Relaxed structures from a DFT study of an N vacancy near the interface of Si3N4 on the polar faces of GaN

They can include metastable forms and reference structures, such as a clean host or a free molecule. Learned potentials proposed many of the starting structures, and made any amorphous part.

A periodic cell (Ga75H21N145Si50, charge +2, net moment 1 μB), relaxed in r2SCAN:
291
Lattice="11.4786 0 0 -0.4415 11.4701 0 -0.2932 -0.2245 23.9293" pbc="T T T"
H 7.156 10.332 0.019
N 10.147 1.219 0.407
N 9.058 4.384 0.513
N 0.028 6.588 0.495
N 5.851 5.064 0.695
N 3.226 5.681 0.701
N 1.664 0.389 0.842
N 6.926 1.983 0.756
N 3.751 2.662 0.849
N 0.718 3.566 0.82
N 2.174 8.818 0.792
N 10.513 9.605 0.755
N 4.278 11.091 0.788
N 8.251 7.358 0.862
N 5.241 8.104 0.964
N 7.389 10.426 0.998
Ga 8.682 2.493 1.184
Ga 0.375 1.646 1.341
Ga 10.843 4.847 1.344
Ga 7.701 5.549 1.266
Ga 1.788 6.99 1.258
Ga 10.094 7.811 1.31
Ga 9.215 10.962 1.289
Ga 5.629 3.192 1.358
Ga 0.811 10.137 1.371
Ga 6.498 0.293 1.452
Ga 3.336 0.853 1.494
Ga 2.523 4.017 1.485
Ga 3.891 9.363 1.514
Ga 6.999 8.643 1.564
Ga 4.788 6.376 1.692
N 8.762 2.492 3.213
N 7.805 5.533 3.247
N 1.706 7.035 3.244
N 0.335 1.723 3.313
N 5.612 3.259 3.334
N 10.913 4.814 3.271
N 10.08 7.822 3.268
N 0.794 10.086 3.342
N 9.201 10.925 3.269
N 6.505 0.192 3.396
N 3.442 0.935 3.423
N 2.536 4.015 3.39
N 3.885 9.362 3.424
N 4.762 6.329 3.536
N 6.981 8.609 3.462
Ga 6.982 1.995 3.937
Ga 9.151 4.265 3.917
Ga 1.648 0.423 3.987
Ga 10.06 1.23 3.961
Ga 3.875 2.725 4.026
Ga 0.75 3.495 3.971
Ga 6.095 4.998 4.029
Ga -0.073 6.576 3.95
Ga 8.32 7.298 3.969
Ga 2.101 8.829 3.999
Ga 10.502 9.625 3.953
Ga 7.442 10.429 4.001
Ga 2.967 5.786 4.056
Ga 5.219 8.127 4.117
Ga 4.322 11.158 4.073
N 10.072 1.215 5.926
N 6.985 1.981 5.91
N 0.789 3.499 5.925
N 9.189 4.269 5.88
N -0.071 6.568 5.905
N 8.325 7.321 5.918
N 2.114 8.848 5.948
N 10.509 9.631 5.911
N 7.439 10.406 5.948
N 1.667 0.439 5.952
N 3.879 2.736 5.971
N 6.101 5.018 5.96
N 2.995 5.789 5.981
N 5.215 8.095 6.026
N 4.326 11.149 6.006
Ga 6.548 0.201 6.595
Ga 3.425 0.953 6.619
Ga 0.357 1.718 6.604
Ga 8.745 2.487 6.56
Ga 5.656 3.229 6.593
Ga 2.549 4.001 6.611
Ga 10.956 4.779 6.555
Ga 7.873 5.541 6.555
Ga 4.773 6.288 6.608
Ga 1.684 7.074 6.604
Ga 10.088 7.857 6.565
Ga 7.007 8.616 6.576
Ga 3.871 9.365 6.624
Ga 0.789 10.129 6.604
Ga 9.204 10.903 6.593
N 8.754 2.489 8.517
N 5.659 3.225 8.544
N 10.985 4.781 8.514
N 7.874 5.555 8.491
N 1.71 7.075 8.54
N 10.104 7.887 8.521
N 6.998 8.616 8.517
N 6.543 0.185 8.556
N 3.439 0.955 8.575
N 0.382 1.719 8.578
N 2.57 4.004 8.565
N 4.782 6.276 8.553
N 3.883 9.347 8.558
N 0.812 10.132 8.575
N 9.211 10.9 8.555
Ga 9.201 4.29 9.113
Ga -0.064 6.588 9.129
Ga 8.335 7.343 9.113
Ga 5.234 8.075 9.136
Ga 10.081 1.218 9.18
Ga 6.994 1.968 9.179
Ga 3.893 2.733 9.214
Ga 0.82 3.502 9.228
Ga 6.127 5.006 9.154
Ga 3.008 5.786 9.2
Ga 2.126 8.849 9.221
Ga 7.442 10.39 9.181
Ga 4.316 11.133 9.179
Ga 1.696 0.429 9.269
Ga 10.54 9.664 9.262
N 9.206 4.333 11.039
N 8.353 7.367 11.03
N 10.072 1.236 11.124
N 6.15 4.976 11.114
N -0.052 6.626 11.051
N 5.255 8.037 11.077
N 4.288 11.084 11.12
N 1.715 0.413 11.25
N 7.003 1.952 11.152
N 3.907 2.738 11.181
N 0.837 3.519 11.238
N 3.016 5.785 11.165
N 2.152 8.818 11.179
N 7.436 10.388 11.152
N 10.559 9.728 11.301
Ga 10.965 4.86 11.642
Ga 6.487 0.148 11.72
Ga 8.786 2.558 11.687
Ga 7.886 5.616 11.71
Ga 4.813 6.247 11.703
Ga 10.099 7.889 11.725
Ga 7.011 8.582 11.696
Ga 3.939 9.273 11.743
Ga 0.356 1.697 11.845
Ga 5.683 3.205 11.755
Ga 1.679 7.044 11.812
Ga 3.484 0.936 11.872
Ga 2.621 4.025 11.887
Ga 9.139 10.99 11.851
Ga 0.93 10.092 11.992
H 3.685 1.087 13.441
H 0.232 1.541 13.392
N 8.967 2.949 13.541
N 6.153 0.017 13.567
N 10.805 5.196 13.575
N 8.09 5.772 13.635
N 5.026 6.108 13.614
N 10.019 7.81 13.628
N 7.006 8.288 13.594
N 4.081 8.675 13.746
N 1.442 7.085 13.753
N 9.074 -0.017 13.925
N 5.637 3.131 13.899
N 3.038 4.245 13.851
H -0.001 4.531 13.983
N 1.59 9.783 13.956
H 6.625 3.375 14.057
Si 9.166 4.569 14.077
H 4.277 9.617 14.121
Si 8.421 7.418 14.153
Si 5.52 7.63 14.204
Si -0.2 6.825 14.264
H 0.521 2.695 14.446
Si 4.675 4.651 14.4
Si 2.416 8.318 14.494
H 9.381 10.958 14.464
Si 5.719 1.345 14.612
Si 7.018 11.162 14.629
Si 8.902 1.704 14.696
N 0.6 3.434 15.152
Si 0.948 10.597 15.245
N 7.341 1.369 15.307
Si 2.192 3.963 15.34
N 1.594 0.811 15.505
N 9.234 4.325 15.746
N 10.724 10.658 15.656
N 4.731 0.539 15.926
N 10.165 1.844 15.885
N 3.393 2.811 15.898
N 5.725 7.666 15.912
N 8.494 7.858 15.861
N -0.357 6.778 16.015
N 6.637 10.197 15.964
N 4.798 4.859 16.119
Si 10.649 3.469 16.167
N 2.848 8.03 16.19
Si -0.046 0.808 16.267
Si 3.09 1.195 16.264
H 9.069 5.115 16.356
N 2.014 5.287 16.444
Si 7.072 8.598 16.458
Si 9.83 7.573 16.899
Si 4.423 7.954 16.925
N 1.325 10.025 16.887
Si 4.659 3.387 17.03
Si 5.325 10.909 16.963
H 6.556 2.116 17.194
Si 3.519 5.426 17.242
Si 0.53 5.764 17.166
Si -0.329 10.192 17.277
N 4.272 9.613 17.523
N -0.356 4.207 17.607
Si 2.545 9.178 17.608
N 5.807 2.437 17.81
H 6.826 6.025 17.839
N 2.673 1.372 17.921
N 10.336 8.911 17.921
N -0.09 0.315 17.988
N 9.422 6.42 18.093
N 4.142 6.717 18.143
N 6.844 0.164 18.24
N 3.59 4.024 18.227
N 7.091 8.776 18.169
H 1.998 0.693 18.252
H 8.769 2.139 18.602
N 0.63 6.747 18.597
Si 7.943 5.962 18.793
Si 7.373 10.38 18.902
Si 2.814 2.72 18.967
Si 10.089 3.879 19.029
N 9.669 2.196 19.075
Si 5.867 1.349 19.281
N 8.385 4.4 19.319
N 2.147 8.845 19.338
Si 10.373 0.67 19.376
Si 10.594 6.492 19.379
N 9.002 10.662 19.469
Si 10.141 9.292 19.621
Si 6.532 8.126 19.731
Si 4.333 6.29 19.89
Si 1.633 7.266 19.939
N 5.019 -0.112 20.019
N 4.085 2.245 20.036
N 1.47 3.014 20.018
N 10.986 4.941 20.068
N 7.527 6.851 20.243
N 2.601 5.862 20.28
N 9.931 7.77 20.306
N 4.929 7.931 20.318
N 6.67 9.745 20.342
N 5.489 4.944 20.357
N 2.184 0.326 20.475
N 6.48 2.516 20.617
Si 7.311 4.023 20.614
Si 1.195 4.641 20.614
N 0.006 9.879 20.584
Si 1.748 10.058 20.578
Si 3.813 0.72 20.803
Si 4.807 9.716 20.839
Si 4.955 3.423 20.928
Si 1.123 1.557 21.023
N 10.99 0.912 21.072
H -0.366 10.685 21.101
Si 8.72 7.378 21.447
H 0.189 8.21 21.528
N 0.722 7.339 21.558
N 3.138 9.854 21.705
Si 7.278 10.077 21.936
N 8.375 0.266 22.117
N 0.805 4.79 22.323
N 9.542 6.003 22.301
N 8.231 8.731 22.329
H 7.567 0.83 22.407
N 4.054 3.673 22.408
N 5.541 10.131 22.442
N 4.064 0.933 22.484
Si 9.817 1.22 22.46
N 10.139 2.989 22.467
N 1.544 2.168 22.572
Si 8.949 4.338 22.614
Si -0.168 6.197 22.607
H 4.48 6.275 22.612
Si 0.334 3.313 23.022
Si 4.045 10.807 22.971
Si 3.236 2.279 23.075
Si 4.239 5.061 23.403
H 1.96 8.654 23.702
H 10.147 9.37 23.663
H 7.916 7.38 23.793
H 4.962 7.844 23.874

A periodic cell (Ga75H21N145Si50, charge +3), relaxed in r2SCAN:
291
Lattice="11.4786 0 0 -0.4415 11.4701 0 -0.2932 -0.2245 23.9293" pbc="T T T"
H 7.21 10.332 0.016
N 10.206 1.236 0.362
N 5.864 5.032 0.608
N 0.114 6.637 0.566
N 6.976 1.974 0.735
N 3.237 5.715 0.667
N 1.717 0.419 0.825
N 3.797 2.703 0.798
N 9.162 4.321 0.804
N 2.228 8.852 0.812
N 10.559 9.623 0.764
N 4.312 11.116 0.782
N 0.78 3.59 0.866
N 8.307 7.35 0.865
N 5.291 8.113 0.954
N 7.435 10.43 0.994
Ga 8.711 2.555 1.253
Ga 7.83 5.511 1.274
Ga 1.839 7.049 1.348
Ga 9.257 10.984 1.292
Ga 0.408 1.641 1.376
Ga 5.697 3.192 1.361
Ga 10.84 4.832 1.428
Ga 10.13 7.837 1.359
Ga 0.857 10.167 1.387
Ga 6.551 0.304 1.468
Ga 3.379 0.871 1.515
Ga 2.579 4.045 1.513
Ga 3.947 9.382 1.529
Ga 7.057 8.639 1.571
Ga 4.862 6.379 1.675
N 0.364 1.738 3.325
N 8.781 2.474 3.28
N 5.649 3.274 3.322
N 10.98 4.834 3.346
N 7.819 5.568 3.284
N 1.748 7.065 3.287
N 10.115 7.841 3.295
N 0.83 10.114 3.346
N 9.238 10.942 3.266
N 6.535 0.206 3.399
N 3.476 0.962 3.423
N 2.582 4.035 3.397
N 3.922 9.384 3.427
N 4.795 6.342 3.512
N 7.016 8.629 3.461
Ga 9.179 4.28 3.916
Ga 1.68 0.446 4.011
Ga 10.086 1.24 3.998
Ga 7.012 2.004 3.973
Ga 3.919 2.748 4.042
Ga 0.789 3.513 4.005
Ga 6.131 5.017 4.045
Ga -0.039 6.595 3.995
Ga 8.345 7.314 3.996
Ga 2.138 8.864 4.024
Ga 10.535 9.647 3.97
Ga 7.476 10.446 4.01
Ga 3.009 5.808 4.077
Ga 5.255 8.143 4.119
Ga 4.357 11.177 4.085
N 6.998 2 5.93
N 0.817 3.515 5.944
N 9.208 4.291 5.889
N -0.05 6.597 5.934
N 8.347 7.349 5.935
N 10.533 9.657 5.92
N 1.691 0.462 5.962
N 10.098 1.233 5.951
N 3.902 2.759 5.974
N 6.116 5.038 5.968
N 3.019 5.813 5.988
N 5.236 8.117 6.022
N 2.136 8.877 5.959
N 7.461 10.43 5.952
N 4.346 11.173 6.009
Ga 6.567 0.221 6.609
Ga 3.448 0.978 6.632
Ga 0.38 1.739 6.627
Ga 8.764 2.512 6.569
Ga 5.674 3.253 6.61
Ga 2.572 4.024 6.625
Ga 10.973 4.8 6.564
Ga 7.894 5.562 6.562
Ga 4.796 6.313 6.619
Ga 1.706 7.102 6.616
Ga 10.107 7.885 6.585
Ga 7.026 8.639 6.586
Ga 3.893 9.388 6.632
Ga 0.809 10.156 6.623
Ga 9.223 10.922 6.612
N 8.759 2.514 8.524
N 5.666 3.252 8.55
N 10.993 4.807 8.519
N 7.883 5.585 8.494
N 1.717 7.106 8.542
N 10.113 7.917 8.533
N 7.006 8.644 8.521
N 6.549 0.209 8.562
N 3.448 0.984 8.58
N 0.393 1.741 8.591
N 2.578 4.031 8.567
N 4.792 6.307 8.553
N 3.891 9.376 8.561
N 0.82 10.162 8.589
N 9.218 10.921 8.566
Ga 9.208 4.317 9.113
Ga -0.057 6.615 9.132
Ga 8.343 7.372 9.12
Ga 5.242 8.104 9.138
Ga 10.087 1.243 9.181
Ga 6.997 1.993 9.185
Ga 3.898 2.764 9.224
Ga 0.827 3.529 9.232
Ga 6.135 5.034 9.152
Ga 3.014 5.817 9.197
Ga 2.134 8.875 9.228
Ga 7.446 10.415 9.188
Ga 4.321 11.161 9.185
Ga 1.709 0.458 9.283
Ga 10.547 9.689 9.276
N 9.198 4.363 11.039
N 8.354 7.404 11.038
N 10.066 1.259 11.122
N 6.144 5.008 11.101
N 3.008 5.822 11.14
N -0.057 6.655 11.052
N 5.253 8.075 11.074
N 4.278 11.117 11.124
N 6.991 1.978 11.156
N 3.897 2.776 11.179
N 0.824 3.543 11.23
N 2.146 8.848 11.184
N 7.425 10.419 11.157
N 1.723 0.449 11.271
N 10.557 9.757 11.315
Ga 10.961 4.887 11.63
Ga 6.475 0.176 11.724
Ga 8.776 2.582 11.667
Ga 7.872 5.648 11.697
Ga 4.801 6.281 11.678
Ga 10.102 7.914 11.738
Ga 7.006 8.613 11.697
Ga 3.932 9.303 11.738
Ga 0.348 1.728 11.84
Ga 5.673 3.244 11.756
Ga 1.676 7.064 11.809
Ga 9.128 11.015 11.84
Ga 3.493 0.987 11.87
Ga 2.598 4.072 11.896
Ga 0.928 10.124 11.991
H 0.195 1.532 13.381
H 3.794 1.162 13.463
N 8.945 2.966 13.519
N 6.09 0.028 13.57
N 10.797 5.213 13.572
N 8.079 5.805 13.62
N 5.018 6.143 13.577
N 10.019 7.829 13.649
N 6.995 8.325 13.6
N 1.414 7.123 13.745
N 4.066 8.7 13.747
N 2.939 4.307 13.782
N 9.002 0.01 13.927
N 5.578 3.183 13.876
H -0.015 4.535 13.962
Si 9.147 4.59 14.035
N 1.591 9.82 13.956
H 6.549 3.448 14.083
Si 8.41 7.444 14.138
H 4.261 9.647 14.109
Si 5.506 7.643 14.177
Si 4.541 4.701 14.306
Si -0.202 6.831 14.272
H 0.452 2.648 14.402
Si 2.392 8.338 14.463
H 9.305 10.98 14.459
Si 5.609 1.383 14.569
Si 6.948 11.202 14.633
Si 8.826 1.727 14.668
N 0.555 3.378 15.119
Si 2.158 3.919 15.23
Si 0.914 10.595 15.239
N 7.257 1.417 15.297
N 1.527 0.807 15.492
N 9.205 4.327 15.7
N 10.687 10.629 15.66
N 3.365 2.748 15.821
N 10.088 1.821 15.868
N 5.7 7.676 15.902
N 8.476 7.896 15.852
N 4.691 0.563 15.982
N 4.652 4.908 16.047
N 6.589 10.222 15.971
Si 10.604 3.439 16.095
N -0.371 6.762 16.053
Si -0.108 0.798 16.233
N 2.794 8.016 16.172
Si 3.014 1.188 16.263
H 9.051 5.121 16.305
N 1.891 5.211 16.421
Si 7.044 8.62 16.433
Si 4.517 3.414 16.884
Si 9.818 7.6 16.871
Si 4.372 7.949 16.875
N 1.312 10.051 16.907
Si 5.25 10.89 16.933
H 6.585 2.337 17.155
Si 3.391 5.426 17.174
Si 0.439 5.655 17.194
Si -0.345 10.204 17.279
N 4.227 9.586 17.533
N 10.983 4.129 17.603
Si 2.496 9.136 17.601
N 5.848 2.692 17.789
N 2.585 1.352 17.919
H 6.663 6.351 17.864
N 10.379 8.888 17.933
N -0.15 0.329 17.971
N 9.352 6.453 18.043
N 4.018 6.715 18.092
N 6.757 0.172 18.234
N 3.512 4.009 18.163
N 7.085 8.797 18.157
H 2.008 0.62 18.307
H 8.662 1.819 18.272
N 7.999 4.332 18.615
Si 9.677 3.76 18.735
Si 7.847 6.039 18.681
N 0.558 6.417 18.795
N 9.389 2.079 18.942
Si 2.783 2.706 18.912
Si 7.332 10.381 18.889
Si 6.551 3.712 19.133
Si 10.29 0.666 19.327
Si 5.77 1.164 19.333
N 2.055 8.749 19.346
Si 10.427 6.387 19.373
N 8.965 10.637 19.455
Si 10.128 9.27 19.608
Si 6.572 8.113 19.716
Si 4.34 6.317 19.758
N 4.07 2.148 19.97
N 5.374 4.812 19.981
N 10.132 4.775 20.045
Si 1.578 7.167 20.008
N 4.507 11.256 20.035
N 1.593 3.097 20.125
N 7.552 6.802 20.237
N 9.957 7.74 20.293
N 4.962 7.885 20.277
N 6.65 9.736 20.339
N 6.449 2.503 20.376
N 2.755 5.91 20.445
N 2.118 0.295 20.497
N -0.049 9.873 20.618
Si 1.693 10.006 20.588
Si 3.744 0.648 20.803
Si 4.948 3.368 20.842
Si 4.792 9.647 20.854
N 10.93 0.978 20.988
Si 1.081 1.576 20.995
Si 2.065 4.469 21.115
H -0.406 10.704 21.094
Si 8.751 7.383 21.437
N 0.807 7.39 21.639
H 0.256 8.254 21.57
Si 10.108 4.526 21.676
N 3.113 9.856 21.708
Si 7.276 10.07 21.927
N 8.353 0.267 22.137
N 3.73 3.805 22.191
N 0.667 4.78 22.23
N 9.725 6.079 22.301
N 8.241 8.726 22.3
N 4.096 0.967 22.45
N 10.234 3.002 22.43
N 5.529 10.098 22.435
Si 9.801 1.22 22.464
H 4.534 6.259 22.547
H 7.595 0.775 22.616
N 1.52 2.156 22.574
Si -0.054 6.358 22.748
Si 4.059 10.81 22.98
Si 3.19 2.239 23.076
Si 0.348 3.266 23.119
Si 4.233 5.108 23.411
H 2.009 8.665 23.721
H 10.2 9.387 23.672
H 7.969 7.35 23.795
H 5.019 7.877 23.863

A periodic cell (Ga75H21N145Si50, net moment 1 μB), relaxed in r2SCAN:
291
Lattice="11.4786 0 0 -0.4415 11.4701 0 -0.2932 -0.2245 23.9293" pbc="T T T"
H 7.393 10.35 0.054
N 0.072 6.601 0.524
N 9.162 4.404 0.661
N 5.927 5.076 0.724
N 3.298 5.683 0.684
N 6.979 2.005 0.812
N 3.811 2.679 0.819
N 2.199 8.839 0.811
N 10.521 9.636 0.828
N 4.299 11.109 0.783
N 1.679 0.421 0.89
N 10.104 1.26 0.871
N 0.812 3.579 0.871
N 8.291 7.372 0.902
N 5.274 8.122 0.981
N 7.436 10.436 1.057
Ga 8.743 2.459 1.328
Ga 7.762 5.562 1.32
Ga 1.844 6.998 1.256
Ga 10.134 7.833 1.343
Ga 6.533 0.301 1.449
Ga 0.36 1.649 1.426
Ga 5.675 3.202 1.371
Ga 10.942 4.848 1.423
Ga 0.827 10.167 1.397
Ga 3.362 0.883 1.485
Ga 2.602 4.026 1.494
Ga 3.92 9.385 1.519
Ga 9.246 11.014 1.452
Ga 7.03 8.66 1.587
Ga 4.831 6.382 1.684
N 10.959 4.818 3.341
N 7.837 5.553 3.297
N 1.739 7.044 3.254
N 10.113 7.827 3.306
N 6.531 0.199 3.414
N 3.474 0.951 3.429
N 0.388 1.741 3.42
N 8.756 2.525 3.359
N 5.634 3.273 3.357
N 2.58 4.029 3.407
N 3.91 9.375 3.434
N 0.816 10.098 3.376
N 9.217 10.904 3.421
N 4.792 6.341 3.537
N 7.002 8.618 3.489
Ga 1.684 0.435 4.017
Ga 10.087 1.246 3.999
Ga 6.992 2.004 3.982
Ga 3.903 2.735 4.042
Ga 0.801 3.505 4.019
Ga 9.179 4.286 3.977
Ga 6.12 5.011 4.045
Ga -0.037 6.587 3.98
Ga 8.346 7.317 3.997
Ga 2.126 8.841 4.006
Ga 10.532 9.625 4.011
Ga 3.002 5.799 4.063
Ga 5.24 8.136 4.122
Ga 7.452 10.434 4.053
Ga 4.348 11.173 4.078
N 9.208 4.292 5.936
N -0.055 6.582 5.934
N 8.34 7.337 5.946
N 1.689 0.443 5.987
N 10.089 1.228 5.979
N 6.987 1.986 5.954
N 3.892 2.747 5.988
N 0.812 3.516 5.97
N 6.115 5.03 5.977
N 3.011 5.801 5.99
N 5.228 8.105 6.035
N 2.13 8.857 5.959
N 10.533 9.634 5.965
N 7.442 10.415 5.997
N 4.338 11.159 6.017
Ga 6.552 0.209 6.624
Ga 3.441 0.964 6.636
Ga 0.375 1.728 6.626
Ga 8.756 2.498 6.581
Ga 5.665 3.241 6.611
Ga 2.568 4.015 6.631
Ga 10.976 4.793 6.587
Ga 7.883 5.557 6.578
Ga 4.786 6.301 6.616
Ga 1.7 7.086 6.615
Ga 10.102 7.864 6.597
Ga 7.015 8.624 6.598
Ga 3.884 9.375 6.629
Ga 0.81 10.138 6.632
Ga 9.217 10.913 6.615
N 8.751 2.498 8.539
N 10.988 4.792 8.541
N 7.872 5.567 8.509
N 1.707 7.087 8.545
N 10.103 7.895 8.548
N 6.998 8.623 8.535
N 6.54 0.192 8.579
N 3.442 0.967 8.587
N 0.386 1.728 8.601
N 5.658 3.237 8.555
N 2.572 4.016 8.578
N 4.783 6.288 8.556
N 3.883 9.357 8.561
N 0.815 10.142 8.6
N 9.212 10.905 8.577
Ga 9.199 4.3 9.124
Ga -0.064 6.598 9.146
Ga 8.332 7.351 9.133
Ga 5.231 8.084 9.144
Ga 10.081 1.226 9.189
Ga 6.988 1.978 9.192
Ga 3.892 2.747 9.23
Ga 0.824 3.512 9.247
Ga 6.123 5.015 9.163
Ga 3.006 5.801 9.205
Ga 2.128 8.855 9.232
Ga 7.441 10.396 9.194
Ga 4.311 11.141 9.189
Ga 1.701 0.441 9.284
Ga 10.541 9.673 9.283
N 9.19 4.341 11.046
N 8.339 7.373 11.045
N 10.058 1.24 11.129
N 6.134 4.981 11.108
N 2.996 5.805 11.144
N -0.072 6.635 11.062
N 5.243 8.05 11.075
N 4.27 11.091 11.121
N 6.987 1.957 11.156
N 3.891 2.753 11.177
N 0.82 3.527 11.245
N 2.141 8.823 11.179
N 7.424 10.391 11.158
N 1.712 0.426 11.262
N 10.548 9.737 11.316
Ga 10.949 4.866 11.648
Ga 6.472 0.151 11.718
Ga 8.767 2.562 11.679
Ga 7.861 5.619 11.716
Ga 4.792 6.256 11.693
Ga 10.081 7.897 11.744
Ga 6.994 8.586 11.707
Ga 0.344 1.706 11.844
Ga 5.664 3.213 11.775
Ga 1.661 7.046 11.819
Ga 3.925 9.28 11.751
Ga 3.482 0.96 11.873
Ga 2.603 4.053 11.917
Ga 9.121 10.996 11.861
Ga 0.925 10.101 11.995
H 3.742 1.114 13.445
H 0.193 1.504 13.382
N 8.938 2.946 13.529
N 6.107 -0.009 13.55
N 10.773 5.199 13.576
N 8.062 5.763 13.635
N 5.024 6.11 13.578
N 9.972 7.816 13.642
N 6.979 8.287 13.598
N 1.372 7.118 13.742
N 4.053 8.673 13.729
N 2.973 4.29 13.778
N 9.022 -0.021 13.91
N 5.595 3.131 13.859
N 1.591 9.807 13.912
H -0.018 4.542 13.977
H 6.569 3.381 14.069
Si 9.136 4.563 14.072
H 4.244 9.61 14.118
Si 8.378 7.404 14.16
Si 5.486 7.614 14.188
Si 4.576 4.66 14.333
Si -0.248 6.83 14.271
H 0.498 2.666 14.374
H 9.336 10.954 14.446
Si 2.375 8.323 14.461
Si 5.619 1.327 14.578
Si 6.963 11.149 14.619
Si 8.838 1.696 14.671
N 0.589 3.394 15.089
Si 2.205 3.917 15.245
Si 0.925 10.578 15.206
N 7.277 1.358 15.277
N 1.562 0.786 15.474
N 10.683 10.627 15.56
N 9.217 4.297 15.739
N 10.126 1.828 15.847
N 3.392 2.748 15.82
N 4.668 0.463 15.887
N 5.658 7.648 15.896
N 8.425 7.793 15.877
N 6.596 10.158 15.939
N -0.44 6.743 16.022
Si 10.658 3.448 16.092
N 4.731 4.858 16.054
N 2.774 8.044 16.141
Si -0.072 0.78 16.168
Si 3.049 1.188 16.262
H 9.041 5.069 16.37
N 1.974 5.266 16.372
Si 7.008 8.557 16.457
N 1.241 9.988 16.849
Si 4.583 3.366 16.936
Si 9.728 7.484 16.944
Si 4.339 7.94 16.884
Si 5.26 10.863 16.917
H 6.463 2.056 17.068
Si 0.53 5.772 17.126
Si 3.472 5.409 17.184
Si -0.421 10.142 17.188
N -0.327 4.165 17.543
N 4.203 9.591 17.495
Si 2.478 9.169 17.583
N 5.724 2.382 17.691
N -0.158 0.293 17.861
N 2.639 1.36 17.919
N 10.241 8.889 17.897
H 8.959 2.113 17.964
H 6.77 5.788 17.982
N 3.545 4.013 18.149
N 4.005 6.739 18.086
N 6.776 0.11 18.185
N 9.31 6.326 18.161
N 7.036 8.729 18.165
H 2.096 0.622 18.34
N 0.547 6.783 18.552
N 9.436 2.135 18.873
Si 2.843 2.731 18.941
Si 10.161 3.946 18.932
Si 7.305 10.34 18.871
Si 7.838 5.778 18.99
Si 10.335 0.638 19.197
Si 5.761 1.297 19.163
N 2.058 8.883 19.324
N 8.511 4.275 19.438
Si 10.539 6.487 19.378
N 8.949 10.664 19.419
Si 10.087 9.294 19.607
Si 6.489 8.085 19.746
Si 4.201 6.316 19.83
Si 1.533 7.315 19.919
N 4.94 -0.164 19.957
N 4.142 2.256 19.993
N 1.524 3.074 19.999
N 11.032 4.938 20.038
N 5.241 5.076 20.207
N 2.486 5.928 20.249
Si 8.16 2.798 20.262
N 7.481 6.825 20.326
N 9.892 7.775 20.309
N 4.854 7.96 20.261
N 6.659 9.722 20.336
N 6.521 2.407 20.364
N 2.167 0.364 20.48
Si 1.23 4.683 20.614
N -0.059 9.948 20.562
Si 1.707 10.099 20.584
Si 3.819 0.748 20.782
N 10.945 1.119 20.781
Si 5.119 3.536 20.756
Si 4.759 9.702 20.811
Si 1.127 1.638 20.96
H -0.451 10.722 21.099
Si 8.693 7.369 21.478
N 0.671 7.389 21.568
H 0.11 8.239 21.568
N 3.091 9.851 21.715
Si 9.542 1.619 21.766
Si 7.263 10.074 21.93
N 8.412 0.255 22.148
N 0.838 4.81 22.334
N 9.566 6.001 22.345
N 4.242 3.658 22.368
N 8.212 8.727 22.351
N 5.519 10.119 22.416
N 4.105 0.928 22.456
N 1.614 2.192 22.531
H 7.634 0.771 22.582
N 10.267 3.01 22.59
Si -0.138 6.211 22.633
H 4.596 6.289 22.62
Si 9.105 4.335 22.825
Si 3.339 2.315 23.024
Si 4.039 10.803 22.957
Si 0.441 3.312 23.079
Si 4.362 5.049 23.37
H 1.98 8.687 23.72
H 10.115 9.453 23.741
H 7.948 7.39 23.832
H 5.002 7.869 23.89
